Computed values

1. bcc tantalum: DFT (PBEsol) mean density of states in a window of roughly ±0.4 eV centred on E$_F$ 1.261 states/eV per atom, isotropic shear modulus μ (Hill approximation) 65.78 GPa, VRH Young's modulus 178.6 GPa, elastic modulus C$_{11}$ 284.2 GPa, elastic modulus C$_{12}$ 170.2 GPa, elastic modulus C$_{44}$ 72.39 GPa; vs measured: shear modulus = 69 GPa (0 K), Young's modulus = 190 GPa (wire, 0.08 mm diameter), C11 = 260.23 GPa (cubic, single crystal, 298 K), C12 = 160.9 GPa (bcc, 298 K), C44 = 82 GPa (bcc, 300 K, adiabatic)